DFT results

Crystal  Symmetry  System  Method  Result
ordered Si<sub>1.5</sub>Ge<sub>1.5</sub>N<sub>4</sub>  Pm, No. 6  +0.75% biaxial strain in the (010) plane  HSE06@PBE  calculated direct band gap 4.564 eV
TiSi<sub>3</sub>O<sub>8</sub>  P3m1, No. 156  -  GGA-PBEsol  hole effective mass m<sub>h</sub>* harmonically averaged over directions 1.473 m₀
Fe<sub>2</sub>Mo  P6<sub>3</sub>/mmc, No. 194  +3% biaxial strain in the (10-10) plane  EAM (force field)  ΔE vs. the undeformed cell 25.39 meV per atom; average in-plane stress (tensile positive) 10.17 GPa
Cd<sub>2</sub>MgZnTe<sub>4</sub>  Aem2, No. 39  -  PET-OMat-S (machine-learned potential)  cell volume per atom 34 A^3/atom